DFT results

tetragonal Ge₅SiN₈ in I4̄, +2% biaxial (001) strain at constant perpendicular cell length by PET-OMAD-S (machine-learned potential) => energy relative to the unstrained cell 11.62 meV/atom, mean in-plane stress, positive in tension 8.162 GPa
trigonal TaNbC in P3m1, -1% uniaxial deformation along [11̄00] by PBEsol => computed band gap 0.00 eV
tetragonal LiBiNb₂O₆ in P4/mmm by LDA => density of states within about 0.2 eV of the Fermi level 0.414 states/eV per atom
monoclinic Ta₂W₂MoN₅ in C2, at a pressure of 4 GPa by PET-OMat-S (machine-learned potential) => volume 10.5 Å³/atom
CdZnSe2 in P3m1 by PET-OMat-S (machine-learned potential) => volume 26.7 Å³/atom
tetragonal W₃Nb₂ in I4/mmm, lattice parameters set to W₃Mo₂ values by PBEsol => resistivity times mean free path, ρλ (along c) 8.462 10⁻¹⁶ Ω m²
orthorhombic NiCrO₄ in Pnma by PBE (remark: doubtful: it includes the strain energy of another functional's geometry) => energy of formation -1.33 eV/atom
trigonal CdSiNSb in P3m1, +1.5% uniaxial deformation along [11̄00] by MACE-MPA-0 (machine-learned potential) => lowest optical phonon at the zone centre (negative if imaginary) 65.59 cm⁻¹